We ran HSE06 ΔSCF on a Si atom (bonded to 1 F at 1.61 Å and 3 Si at 2.31 to 2.37 Å; bonded to the added F; 0.9 Å into the Si from the interface) at a Si dangling bond (backed by three Si, a centre of the Pb family) with added F (charge 0; 0.5 Å into the Si from the interface) in a stack of model 3 of the SiO<sub>2</sub>/Si(001) interface (remark: atoms' shifts narrowly missed their lab check; one small model of the interface; the frozen core made Si's shifts 12% too large in test molecules) and found that its Si 2p core-level shift relative to the same atom in the defect-free structure is 1.00 eV.